First-principles data

RuGeSi (space group No. 189) / DFT (PBEsol) / volume per atom: 14.4 Å³ per atom
Zn5MgO6 (space group No. 164), at 6 GPa / r2SCAN meta-GGA / change in cell volume: -2.945 %
Ti2Zn (space group P-62m) / optPBE-vdW / E_f: 0.00 eV atom⁻¹
Al3Ga2As5 (space group No. 8) / DFT-LDA / calculated minimum direct band gap: 1.323 eV